When interstitial H near the interface of SiO2 on Si(111) (9.0 Å into the Si from interface 2, bonded to 2 Si at charge +1, bonded to 1 Si at charge -1) is calculated with HSE06 (remark: one site in one model; this method missed its lab check), the isotropic HFCC (29Si) of the atom with the largest spin population, charge state 0 is -103.7 MHz.